Pd2Si(10-10) deposited on CsS(011) | r2SCAN+rVV10 (remark: this method failed a lab check: work of separation) | work of separation (WoS): 0.752 J/m^2
Ba2TiSi2O8(100) on a CaF2(111) substrate | r2SCAN+rVV10 with HSE06 band edges | band offset VBM(Ba2TiSi2O8) − VBM(CaF2): 2.02 eV | band offset CBM(Ba2TiSi2O8) − CBM(CaF2): -1.61 eV
cubic NbN(100) deposited on Ag2BaSnS4(001) | r2SCAN+rVV10 | shortest interatomic distance across the interface: 2.53 Å | potential step due to the interface dipole: -0.871 eV
bilayer with MgI2 on top of phosphorene | r2SCAN+rVV10 with HSE06 band edges (remark: this method failed a lab check: barrier for holes) | band offset VBM(phosphorene) − VBM(MgI2): 1.38 eV
Co(0001) coating on CaWO4(001) (scheelite structure) | r2SCAN+rVV10 (remark: this method failed a lab check: a work of adhesion's change between two substrates) | interfacial cleavage energy: 0.860 J/m^2 | metal–substrate work of adhesion Wa (not exceeding 2σ_metal): 0.856 J/m^2 | contact angle: 132 degrees
La5Ga2Bi (space group #140) | r²SCAN | ΔHf: -0.7 eV atom⁻¹
Fm-3m TiN(100) on R-3m CuCrO2(01-12), fit 2 | r2SCAN+rVV10 with HSE06 band edges (remark: this method failed a lab check: a barrier's change between two metals on one substrate) | n-type Schottky barrier height: 0.869 eV | p-type Schottky barrier height: 2.39 eV
LuPd(110) on TlBr(110) | r2SCAN+rVV10 with HSE06 band edges (remark: this method failed a lab check: a barrier's change between two metals on one substrate) | n-type Schottky barrier height: -0.364 eV | p-type Schottky barrier height: 2.21 eV